DFT results

Compound  Case  Method  Result
TiHf₂S₅Se  Sb-on-Hf substitution (next to 6 S) in a sheet, 25% Sb doping  r2SCAN meta-GGA  z_max − z_min of the atomic positions 3.054 Å; mean dopant–neighbour distance over the 6 closest atoms 2.576 Å; per-atom area change ΔA/A0 1.338 %
MoNbSe₄  neutral missing Mo atom in a sheet, 36 atoms per supercell  r2SCAN meta-GGA  z_max − z_min of the atomic positions 3.666 Å; mean outward NN displacement Δr around the defect 0.018 Å; largest displacement of a host atom 0.259 Å
PtTeCl2  neutral Te vacancy in a sheet, 32-atom cell  r2SCAN meta-GGA  z_max − z_min of the atomic positions 6.553 Å; mean outward NN displacement Δr around the defect -0.683 Å; largest displacement of a host atom 2.136 Å
AgNbTaS₄  neutral missing Ta atom in a sheet, 28 atoms per supercell  r2SCAN meta-GGA  z_max − z_min of the atomic positions 10.39 Å; mean outward NN displacement Δr around the defect 0.020 Å; largest displacement of a host atom 0.180 Å
WO₂F₂  2D sheet  DFT (PBEsol)  z_max − z_min of the atomic positions 3.533 Å
Nb3Br8  neutral Nb vacancy in a sheet, 33-atom cell  r2SCAN meta-GGA  z_max − z_min of the atomic positions 3.877 Å; mean outward NN displacement Δr around the defect 0.028 Å; largest displacement of a host atom 0.358 Å
ZrHf₄S₈Te₂  neutral Zr-on-Hf antisite (5-fold site) in a sheet, 30 atoms per supercell  HSE06 hybrid DFT  z_max − z_min of the atomic positions 4.032 Å; mean outward NN displacement Δr around the defect 0.015 Å; largest displacement of a host atom 0.020 Å
TlHBr₂  (100)-oriented film, ~7 Å thick, indexed on the ordered crystal's axes, outermost Br replaced by Cl  DFT (PBEsol)  z_max − z_min of the atomic positions 6.139 Å; distance from a substituted site to the nearest host atom in the film 1.356 Å
Sb₄STe₅  neutral missing Sb atom (site 3 of 4) in a sheet, 20 atoms per supercell  DFT (PBEsol)  z_max − z_min of the atomic positions 7.305 Å; mean outward NN displacement Δr around the defect -0.141 Å; largest displacement of a host atom 0.382 Å
MnPt2Se6  neutral Pt vacancy in a sheet, 27-atom cell  r2SCAN meta-GGA  z_max − z_min of the atomic positions 3.009 Å; mean outward NN displacement Δr around the defect -0.198 Å; largest displacement of a host atom 2.016 Å
Nb2CSSe  neutral S vacancy in a sheet, 35-atom cell  r2SCAN meta-GGA  z_max − z_min of the atomic positions 5.784 Å; mean outward NN displacement Δr around the defect 0.130 Å; largest displacement of a host atom 0.141 Å
InGa5TeSe5  neutral Se vacancy (site 1 of 5) in a sheet, 36-atom cell  r2SCAN meta-GGA  z_max − z_min of the atomic positions 5.246 Å; mean outward NN displacement Δr around the defect -0.295 Å; largest displacement of a host atom 0.692 Å